{"formula": "Si0.5Ge0.5(100) with OH bound to the Si and H bound to the Ge of every dimer, alternately on either side of the row", "case": "recoil ejection of Si(OH) from the surface, kick along the outward normal to the group Si(OH) as a whole, which has 2 Si-Ge and 1 Si-Si bonds to the surface and whose Si lies 2.13 Å below the highest atom, 1.22 nm² cell at 0 K, one trajectory after a recoil of 8.098 eV", "xc": "r²SCAN molecular dynamics", "out-of-plane translational kinetic energy of the Si(OH) group at time 8.8 fs [eV]": 7.16, "out-of-plane translational kinetic energy of the Si(OH) group at time 19.3 fs [eV]": 5.00, "out-of-plane translational kinetic energy of the Si(OH) group at time 31.3 fs [eV]": 3.16, "out-of-plane translational kinetic energy of the Si(OH) group at time 46.3 fs [eV]": 2.35, "out-of-plane translational kinetic energy of the Si(OH) group at time 62.8 fs [eV]": 1.84, "out-of-plane translational kinetic energy of the Si(OH) group at time 80.8 fs [eV]": 1.38}